compound; symmetry; experiment; method; result
Ti3Ca4O10; Pbca; formation enthalpy = -5664.7 kJ/mol (298 K); r²SCAN; E_f -3.4 eV per atom
NbO4Cl; Cc; -; r²SCAN; electronic contribution to the dielectric constant 4.68
MgSeI6; P312; -; optB86b-vdW; "mass per unit volume 4.83 g/cm^3; decomposition energy ΔE_d (compound minus competing phases) 39 meV atom⁻¹"
PbSc3C; Pm-3m; -; r²SCAN; "mass per unit volume 6.26 g/cm^3; decomposition energy ΔE_d (compound minus competing phases) -50 meV atom⁻¹; cohesive energy per atom 5.32 eV per atom; DOS at E_F 0.51 per eV per atom"